{"compound": "tetragonal Mg2CoRh5B2", "space_group": "P4/mbm", "system": "dilute Al impurity", "method": "r2SCAN", "remark": "it replaces Co", "heat of solution at saturation [eV]": -0.05, "change of volume [Å³ per solute atom]": 0.6}
{"compound": "clinopyroxene magnesium metagermanate", "space_group": "C2/c", "system": "magnesium-on-germanium antisite", "method": "r²SCAN with HSE06 band edges", "unpaired electrons (charge +2)": 0.00, "unpaired electrons (charge +1)": 1, "unpaired electrons (charge 0)": 0.00, "unpaired electrons (charge -1)": 1, "unpaired electrons (charge -2)": 0.00}
{"compound": "andalusite (Al2SiO5)", "system": "magnesium substituting for aluminum, atomic position 4e: 0, 0, 0.24", "method": "r²SCAN with HSE06 band edges", "remark": "further charges may be stable", "emission width at 300 K (electron capture at charge 0) [eV]": 0.85}
{"compound": "monoclinic InGaZnO4 (IGZO)", "space_group": "P2/m", "system": "pair made of a zinc-on-gallium antisite and nitrogen substituting for oxygen, chemically ordered alloy", "method": "PBE0", "binding energy (positive if they attract) (N_O(0) + Zn_Ga(-1) → N_O–Zn_Ga(-1)) [eV]": -0.15, "binding energy (positive if they attract) (N_O(-1) + Zn_Ga(-1) → N_O–Zn_Ga(-2)) [eV]": -0.65}
{"compound": "monoclinic Ba2LaTaO6", "space_group": "P2_1/c", "system": "oxygen-site vacancy, atomic position 4e: 0.2, 0.0, 0.27", "method": "r²SCAN with HSE06 band edges", "remark": "further charges may be stable", "zero phonon line (hole capture at charge +1) [eV]": 3.59, "relaxation energy (hole capture at charge +1) [eV]": 0.96, "mean phonon energy (hole capture at charge +1) [meV]": 48, "lower bound on the Huang Rhys factor (hole capture at charge +1)": 20.1, "classical barrier to nonradiative capture (hole capture at charge +1) [eV]": 1.80, "emission peak if radiative (hole capture at charge +1) [eV]": 2.63}
{"compound": "scandium aluminate perovskite", "system": "oxygen self-interstitial", "method": "r²SCAN with HSE06 band edges", "remark": "further charges may be stable", "transition level above valence band (+1/0) [eV]": 1.08, "transition level below conduction band (+1/0) [eV]": 5.49, "transition level above valence band (0/-2) [eV]": 3.54, "transition level below conduction band (0/-2) [eV]": 3.03}
{"compound": "cubic K2NaMoF6", "space_group": "Fm-3m", "system": "(100) surface, outermost layer half a layer of K2F2, subsurface NaMoF4, from the bulk band edges", "method": "HSE06", "ionization potential [eV]": 4.0}
{"compound": "orthorhombic lanthanum gallate", "system": "neodymium substituting for lanthanum, growth conditions giving the lowest defect formation energy", "method": "r²SCAN with HSE06 band edges", "remark": "further charges may be stable", "formation energy with Fermi level at valence band top (charge 0) [eV]": 0.04}
{"compound": "GaP (gallium(III) phosphide)", "system": "pair made of a gallium-site vacancy and zinc substituting for gallium", "method": "HSE06", "remark": "Zn_Ga–v_Ga(0) can rearrange into a lower defect; the host may rearrange around Zn_Ga–v_Ga(0); Zn_Ga–v_Ga can rearrange into a lower defect", "net spin moment (charge 0) [μB]": 2}
{"compound": "trigonal Mg2SeS", "space_group": "P3m1", "system": "(11-20) surface, outermost layer Mg2SeS, subsurface Mg2SeS, from the bulk band edges", "method": "r2SCAN", "electron affinity [eV]": 3.0}
{"compound": "sulvanite-type Cu3VTe4", "space_group": "P-43m", "system": "N on Te's site", "method": "r²SCAN+rVV10 with HSE06 band edges", "transition level above valence band (0/-1) [eV]": 0.06, "transition level below conduction band (0/-1) [eV]": 1.03}
{"compound": "TaRuP", "space_group": "Pnma", "system": "(210) surface, ending in P over Ta", "method": "r2SCAN", "work function [eV]": 4.5}
{"compound": "orthorhombic CaSc2S4", "space_group": "Pnma", "system": "lanthanum substituting for calcium, growth conditions giving the lowest defect formation energy", "method": "r²SCAN with HSE06 band edges", "formation energy with Fermi level at valence band top (charge +1) [eV]": -1.89, "formation energy with Fermi level at valence band top (charge 0) [eV]": 0.35}
{"compound": "MgNi3C", "space_group": "Pm-3m", "system": "neutral Mg vacancy, Mg-rich", "method": "r2SCAN", "formation energy [eV]": 2.0}
{"compound": "stannite-type Cu2CdSiTe4", "system": "interstitial hydrogen, growth conditions giving the lowest defect formation energy", "method": "r²SCAN+rVV10 with HSE06 band edges", "formation energy with Fermi level in mid gap [eV]": 1.54}
{"compound": "KAlTe2", "space_group": "I4/mcm", "system": "(101) surface, ending in Te over KAl, from the bulk band edges", "method": "r²SCAN+rVV10", "electron affinity [eV]": 3.0}
{"compound": "AsPO5", "space_group": "P212121", "system": "(010) surface, ending in O over O and As", "method": "r2SCAN", "outer atoms move out from slab middle (O) [Å]": 0.00}
{"compound": "GaSb (gallium antimonide)", "system": "interstitial carbon (C_i) diffusion, neutral charge state", "method": "HSE06", "migration barrier (in all three dimensions) [eV]": 0.48}
{"compound": "simple cubic polonium", "system": "(100) surface, outermost layer Po, subsurface Po", "method": "r²SCAN+rVV10", "surface energy [J/m²]": 0.3}
{"compound": "Y3CuGeS7", "space_group": "P63", "system": "(10-10) surface, ending in half a plane of Cu over 2 S, from the bulk band edges", "method": "HSE06", "electron affinity [eV]": 3.3}
{"compound": "tetragonal WOBr4 (tungsten(VI) oxytetrabromide)", "space_group": "I4", "system": "nitrogen substituting for oxygen, in equilibrium with the host's decomposition products", "method": "r²SCAN+rVV10 with HSE06 band edges", "remark": "further charges may be stable", "formation energy with Fermi level in mid gap [eV]": 1.44}
{"compound": "4H-silicon carbide", "space_group": "P6_3mc", "system": "pair made of phosphorus substituting for silicon and phosphorus substituting for silicon", "method": "HSE06", "transition level above valence band (+2/+1) [eV]": 2.81, "transition level below conduction band (+2/+1) [eV]": 0.33, "transition level above valence band (+1/0) [eV]": 3.04, "transition level below conduction band (+1/0) [eV]": 0.10}
{"compound": "triclinic Hf3ZrO8", "space_group": "P-1", "system": "(102) surface, outermost layer 4 O, subsurface 2 O", "method": "r2SCAN", "outer atoms move out from slab middle (O) [Å]": -0.08}
{"compound": "tetragonal InGaAs2", "space_group": "P-4m2", "system": "vacancy-mediated selenium diffusion on the arsenic sublattice, ordered zinc-blende, 2+ charge state", "method": "HSE06", "remark": "The guest and the vacancy have formal charges of one sign, so they may repel, and be kept together only by the definition", "migration barrier (within the (0 0 1) plane) [eV]": 2.54}